DFT results

compound	symmetry	case	method	result	expt.
Ti$_2$MoNi	Fm-3m	neutral Ti antisite on the Ni site (Ti$_{Ni}$), supercell of 32 atoms	LDA	electronic DOS in a window of about ±0.4 eV centered on the Fermi energy 0.783 states/eV per atom	-
Sn$_2$S$_2$SeTe	P3m1	Ga-on-Sn substitution (Ga$_{Sn}$) (next to 3 S and 3 Te), 25% Ga-doped, at a (0001) biaxial strain of +1% (ordered structure's axes)	r²SCAN+rVV10	electronic DOS in a window of about ±0.4 eV centered on the Fermi energy 0.225 states/eV per atom	-
HfZr$_5$N$_6$	C2/m	-	PBE	electronic DOS in a window of about ±0.4 eV centered on the Fermi energy 0.320 states/eV per atom	-
TiSi	Cmmm	Hf substituting for Ti, 12.5% Hf	PBEsol	electronic DOS in a window of about ±0.4 eV centered on the Fermi energy 0.583 states/eV per atom	-
delta-WN	P-6m2	-	PBE	electronic DOS in a window of about ±0.4 eV centered on the Fermi energy 0.505 states/eV per atom	-
Ti$_2$TaNbC$_4$	P2/m	neutral Nb vacancy (V$_{Nb}$), supercell of 32 atoms	AM05	electronic DOS in a window of about ±0.4 eV centered on the Fermi energy 0.282 states/eV per atom	-
Ni5Zn2Al3	P4/mmm	Fe substituting for Ni (next to 8 Zn), 20% Fe	r²SCAN	electronic DOS in a window of about ±0.4 eV centered on the Fermi energy 0.464 states/eV per atom; spin polarization near E$_F$ -9.73 %; total spin magnetic moment of the cell 2.655 μB; highest spin magnetic moment among all atomic sites 3.042 μB	-
NiPd$_3$GeSi$_3$	Pm	-	r²SCAN	electronic DOS in a window of about ±0.4 eV centered on the Fermi energy 0.269 states/eV per atom	-
Ti2MoN3	Immm	-	r²SCAN	electronic DOS in a window of about ±0.4 eV centered on the Fermi energy 0.420 states/eV per atom	-
ThCoPb	P-62m	-	AM05	electronic DOS in a window of about ±0.4 eV centered on the Fermi energy 0.563 states/eV per atom	-
NbMoCo$_4$	F-43m	-	r²SCAN	electronic DOS in a window of about ±0.4 eV centered on the Fermi energy 1.611 states/eV per atom	-
Fe3O4	I41/amd	-	LDA	electronic DOS in a window of about ±0.4 eV centered on the Fermi energy 0.491 states/eV per atom; spin polarization near E$_F$ -77.00 %; highest spin magnetic moment among all atomic sites 3.676 μB	Fe3O4 (Fd-3m): ordered moment 3.7 μB (powder, for Fe, 298 K, B (octahedral) site, room temperature uncertain)
Ni	I4/mmm	neutral Ni interstitial (Ni$_{i}$), 27-atom simulation cell, +1.5% equibiaxial strain parallel to (001)	PBE	electronic DOS in a window of about ±0.4 eV centered on the Fermi energy 1.532 states/eV per atom; spin polarization near E$_F$ -62.77 %; total spin magnetic moment of the cell 17.14 μB; highest spin magnetic moment among all atomic sites 0.679 μB	-
δ3-MoN	-	Sb-on-Mo substitution (Sb$_{Mo}$) (site 2 of 2), 1/16 substitution	r²SCAN+SOC	electronic DOS in a window of about ±0.4 eV centered on the Fermi energy 0.456 states/eV per atom	-
cubic Laves phase YIr$_2$	-	-	WC	electronic DOS in a window of about ±0.4 eV centered on the Fermi energy 0.774 states/eV per atom	-
diamond-cubic Ge	-	As on a lattice site (As$_{Ge}$), 12.5% As doping	r²SCAN	electronic DOS in a window of about ±0.4 eV centered on the Fermi energy 0.300 states/eV per atom	-